Cu3HfTa3O12 (No. 13), neutral v_O center by r2SCAN meta-GGA → change of the net moment by a vacancy -2 μB
Sr2MnAlO5 (Ima2) by SCAN → largest atomic moment 3.13 μB, magnetisation 0.00 T, lead of parallel spins over the best other order -64 meV per magnetic atom
Ac2MgSiN4 (No. 152) by HSE06 hybrid DFT → calculated band gap 3.07 eV
Hf32O15N32 (No. 1) by r2SCAN meta-GGA → volume 12.8 Å³ per atom